Simulation summary

* monoclinic (P21/c) HfO2 with Sr on 3.12% of the cation sites and compensating vacancies on 1.56% of the O sites, clamped to the polar phase's (001) plane at -1% biaxial strain, in its own lowest orientation, one quasi-random Hf31SrO63 cell: r2SCAN meta-GGA (remark: not checked against measurements) pseudocubic short-axis length 4.985 Å, bpc (apc ≤ bpc ≤ cpc) 5.207 Å, longest pseudocubic axis 5.331 Å
* tetragonal polymorph of ZrO2 (P42/nmc) with silicon replacing 3.12% of the host cations, zero pressure, one Zr31SiO64 SQS: r2SCAN+rVV10 (remark: not checked against measurements) pseudocubic short-axis length 5.074 Å, bpc (apc ≤ bpc ≤ cpc) 5.074 Å, longest pseudocubic axis 5.190 Å